Q: What does r2SCAN+U+rVV10 give for LiFeSiO4 (Pc, No. 7)?
A: The magnetic moment per atom is 0.00 μB per atom.